Crystal; Space group; Case; Functional; Remark; Result
Hf2Zr4C3N3; C2/m; (100) slab, t_film = 14.7 Å; PBE; -; density of states within about 0.2 eV of the Fermi level 0.302 states/eV per atom
LaCuSbO; P4/nmm; (101) slab, t_film = 7.6 Å; PBE; -; density of states within about 0.2 eV of the Fermi level 0.353 states/eV per atom
L21 Co2CrSi; -; -; BLYP; -; "density of states within about 0.2 eV of the Fermi level 0.547 states/eV per atom; mean Fermi velocity 2.012 10⁵ m/s; spin polarisation near the Fermi level 99.35 %; largest spin moment on one atom 2.021 μB"
L10 NiFe; P4/mmm; (110) slab, t_film = 7.1 Å; PBE; -; "density of states within about 0.2 eV of the Fermi level 1.095 states/eV per atom; spin polarisation near the Fermi level -68.56 %; largest spin moment on one atom 2.926 μB"
LaZrBr2; R3m; 2D sheet, 2-layer slab; vdW-DF-C09; -; density of states within about 0.2 eV of the Fermi level 1.138 states/eV per atom
ZrNbC2; R-3m; -; PBE; -; "density of states within about 0.2 eV of the Fermi level 0.321 states/eV per atom; mean Fermi velocity 6.247 10⁵ m/s"
CoWP; Pnma; (001) slab, t_film = 6.7 Å; vdW-DF; doubtful: the average over energy may be far from the value at the Fermi level itself, and can even change the other way; density of states within about 0.2 eV of the Fermi level 0.657 states/eV per atom
NaMnH4; Cmmm; (010) slab, t_film = 10.2 Å; PBE; -; "density of states within about 0.2 eV of the Fermi level 0.218 states/eV per atom; spin polarisation near the Fermi level -72.23 %; largest spin moment on one atom 2.876 μB"
TiSi; Cmmm; -; PBEsol; -; "density of states within about 0.2 eV of the Fermi level 0.571 states/eV per atom; mean Fermi velocity 4.664 10⁵ m/s"
MoSi2-type Hf2Cu; I4/mmm; (100) slab, t_film = 4.7 Å; r2SCAN; -; density of states within about 0.2 eV of the Fermi level 1.339 states/eV per atom
SbVSe4; P2/m; sheet, 2 layers; PBE+D3(BJ); doubtful: the cells may differ in a second way, such as a distortion that only some of them made, so their differences needn't come from the stated change; "density of states within about 0.2 eV of the Fermi level 0.469 states/eV per atom; spin polarisation near the Fermi level 36.64 %; largest spin moment on one atom 0.521 μB"
ThRu2Ge2; I4/mmm; (100) slab, t_film = 8.5 Å; r2SCAN+D3(BJ)+SOC; -; density of states within about 0.2 eV of the Fermi level 0.612 states/eV per atom
PdSe2; Pa-3; (100) surface, 6.3 Å film; PW91; -; density of states within about 0.2 eV of the Fermi level 0.253 states/eV per atom
CsC8; P6/mmm; (10-10) slab, t_film = 12.9 Å; PBEsol; -; density of states within about 0.2 eV of the Fermi level 0.514 states/eV per atom
MnPdGe; P-62m; (10-10) surface, 10.2 Å film; r2SCAN; -; "density of states within about 0.2 eV of the Fermi level 0.346 states/eV per atom; spin polarisation near the Fermi level -5.98 %; largest spin moment on one atom 3.955 μB"
orthorhombic CuSe2; -; (100) slab, t_film = 7.5 Å; PBEsol; -; density of states within about 0.2 eV of the Fermi level 0.595 states/eV per atom
HfMoSi; Pnma; (010) surface, 3.5 Å film; PBEsol; -; density of states within about 0.2 eV of the Fermi level 0.748 states/eV per atom
AuCuSn2; Pnnm; (001) slab, t_film = 4.3 Å; LDA; -; density of states within about 0.2 eV of the Fermi level 0.561 states/eV per atom
rock-salt InSe; -; (110) slab, t_film = 10.5 Å; LDA; -; density of states within about 0.2 eV of the Fermi level 0.411 states/eV per atom
HfLiGa; P-6m2; (11-20) slab, t_film = 4.4 Å; PBE; -; density of states within about 0.2 eV of the Fermi level 1.157 states/eV per atom
Ga; Cmce; (001) slab, t_film = 13.4 Å; PBEsol; doubtful; density of states within about 0.2 eV of the Fermi level 0.218 states/eV per atom
MoSiC2; R3m; (11-20) surface, 9.3 Å film; RPBE; -; density of states within about 0.2 eV of the Fermi level 0.465 states/eV per atom
TaNi2; -; film, in (110) orientation,, ~11 Å thick, outermost Ni replaced by Fe; LDA; -; "density of states within about 0.2 eV of the Fermi level 0.939 states/eV per atom; spin polarisation near the Fermi level -34.39 %; largest spin moment on one atom 1.808 μB"
PtCu; C2/m; -; PBEsol; -; density of states within about 0.2 eV of the Fermi level 0.660 states/eV per atom